Computed values

Task: estimate the r²SCAN result for rutile niobium dioxide.
Answer: N(EF) 0.48 per eV per atom

Q: What does r²SCAN give for Pd5In in C2/m?
A: The N(EF) is 0.69 per eV per atom.

Task: estimate the r²SCAN result for Rh3VS4 in P-43m.
Answer: N(EF) 0.33 per eV per atom

Task: estimate the r²SCAN result for Zr3IrGa3 in Cmcm.
Answer: N(EF) 0.56 per eV per atom

Q: What does r²SCAN give for VNi2Ru in P4/mmm?
A: The N(EF) is 0.45 per eV per atom.

Q: What does r²SCAN give for Ca2Pt6AsP in Pmmn?
A: The N(EF) is 0.34 per eV per atom.

Q: What does r²SCAN give for V3Co7 in C2/m?
A: The N(EF) is 0.69 per eV per atom.

Q: What does r²SCAN give for ZrPt4 in Imma?
A: The N(EF) is 0.57 per eV per atom.

Task: estimate the r²SCAN result for Hf3NbRh2 in P4/mmm.
Answer: N(EF) 0.64 per eV per atom

Q: What does r²SCAN give for Co13Ga3 in Amm2?
A: The N(EF) is 0.46 per eV per atom.

Task: estimate the r²SCAN result for ScInGa2 in P4/mmm.
Answer: N(EF) 0.38 per eV per atom

Q: What does r²SCAN give for SrAu4Ga2Sn in R-3m?
A: The N(EF) is 0.28 per eV per atom.

Task: estimate the r²SCAN result for YHf2In4 in I4/mmm.
Answer: N(EF) 0.43 per eV per atom

Q: What does r²SCAN give for Mn8Sn2B3 in Pmmn?
A: The N(EF) is 0.41 per eV per atom.

Task: estimate the r²SCAN result for Ca2Pd5Au2In in P4/mbm.
Answer: N(EF) 0.32 per eV per atom

Q: What does r²SCAN give for Zr4TiZn7 in P-1?
A: The N(EF) is 0.56 per eV per atom.

Q: What does r2SCAN+U give for RaSrCu3AmO7 in Pmm2?
A: The N(EF) is 0.37 per eV per atom.

Q: What does r²SCAN give for VMn2As in Fm-3m?
A: The N(EF) is 0.89 per eV per atom.

Q: What does r²SCAN give for Ti3Fe8Al in P3m1?
A: The N(EF) is 0.54 per eV per atom.

Task: estimate the r²SCAN result for Y2Ge in Cmcm.
Answer: N(EF) 0.27 per eV per atom

Task: estimate the r2SCAN+rVV10 result for AuSb3Se3 in P21/m.
Answer: N(EF) 0.31 per eV per atom

Q: What does r²SCAN give for CaCoIrGe2 in I-4m2?
A: The N(EF) is 0.30 per eV per atom.

Task: estimate the r²SCAN result for BaHf2CuP4 in Cmcm.
Answer: N(EF) 0.31 per eV per atom

Task: estimate the r²SCAN result for Ba3Pd7Cu2 in R-3m.
Answer: N(EF) 0.18 per eV per atom